Computed values

pristine Au(111), ordered monolayer of the phosphonic acid C4H11O3P (R-PO(OH)2 → RPO3H* + ½ H2, R = butyl), 3.92 molecules per square nanometre, with 2 in the computational cell; r2SCAN+rVV10 on rev-vdW-DF2 geometries (remark: not checked against measurements; without the herringbone reconstruction); monolayer formation energy per molecule from the uncoated substrate and the vapor (negative values favorable) -0.81 eV; WF of the uncoated surface 5.30 eV